First-principles data

Q: What does transition-state theory on ωB97M-V//r2SCAN+rVV10 (no better than guessing on published processes) give for the initial uptake of bis(cyclopentadienyl)dimethylhafnium with no inhibitor on Si(100)-(2×1), with one H on each dimer atom versus amorphous SiO2 with 4.1 OH per nm² (precursor at 10 Pa) (remark: r2SCAN+rVV10 missed its lab check on sticking probabilities; first steps on ideal surfaces, not a film's selectivity; one patch of a glass that a learned potential made; the slab has a lower form; this approach missed its lab check on selectivity)?
A: The log10 of the uptake rate on H-terminated Si over that on SiO2 (150 °C) is -13.3, the log10 of the uptake rate on H-terminated Si over that on SiO2 (250 °C) is -11.7 and the log10 of the uptake rate on H-terminated Si over that on SiO2 (350 °C) is -10.2.